First-principles data

## Hf2 S10 Ti2 Zr1 [P3̄m1], v_{S}⁰ (site 3 of 5), 45-site supercell, all Δμ = 0 relative to the elemental phases
r2SCAN+D3(BJ) results
E_form: 4.45 eV

## Ba1 Cl4 Zn1 [Pbcn], v_{Ba}⁰, 24-site supercell, all Δμ = 0 relative to the elemental phases
HSE06 results
remark: doubtful: it includes the strain energy of another functional's geometry
E_form: 11.58 eV